YAlTa2O8 in No. 3; DFT (r2SCAN); mean atomic volume: 11.5 Å^3/atom
HfZnGa2 in No. 123; DFT (LDA); mean atomic volume: 15.4 Å^3/atom
Sc9Al3SO2 in No. 164; vdW-DF3-opt1; mean atomic volume: 17.8 Å^3/atom
VMnCoCu in No. 47; DFT (PBEsol) (remark: doubtful); mean atomic volume: 11.2 Å^3/atom